Crystal; Space group; Method; ΔHf [eV atom⁻¹]; measured
Zr2Co5GeB2; No. 127; r2SCAN meta-GGA; -0.44; -
InGa2As3; No. 36; r2SCAN+rVV10; -0.40; -
K2MgO2; No. 72; r2SCAN meta-GGA; -1.89; -
Ca3Sc8In3S16; No. 166; r2SCAN meta-GGA; -1.96; -
Cs8Li5Cu3Te8; No. 16; HSE06+D3; -1.04; -
Hf2N2Te; No. 71; r2SCAN meta-GGA; -1.64; -
Si39P2Se40S39; No. 1; vdW-DF3-opt2; -0.49; -
Na3LiF4; No. 221; r2SCAN meta-GGA; -2.95; -
ThNi2P2; No. 62; r2SCAN meta-GGA; -1.12; -
Ni2Th13O24; No. 123; r2SCAN meta-GGA; -3.86; -
BaMgSbF; No. 129; r2SCAN+rVV10; -2.23; -
Pb2Hf5N4; No. 164; r2SCAN+rVV10; -1.42; -
Mn2Ni3Sb4; No. 84; r2SCAN meta-GGA; -0.15; -
Fe10Pd17Al3; No. 5; r2SCAN meta-GGA; -0.28; -
PbSeO4; No. 88; r2SCAN meta-GGA; -1.03; PbSeO4 (P21/c): formation enthalpy = -609.2 kJ/mol (298 K)
Ba6Cm2Mo3O18; No. 2; r2SCAN+U; -2.89; -